compound & space group & theory & volume per atom [Å^3/atom] \\
\hline
Tl$_2$CuVSe$_4$ & No. 13 & r²SCAN+rVV10 & 25.9 \\
Al2SiTe & I-42d & HSE06+D3 & 25.3 \\